According to r2SCAN, ordered Ba0.5Sr0.5Si [Amm2, no. 38] has an optical reflectivity R at 450 nm of 41 %, an optical reflectivity R at 550 nm of 39 %, an optical reflectivity R at 633 nm of 40 % and an optical reflectivity R at 650 nm of 39 %.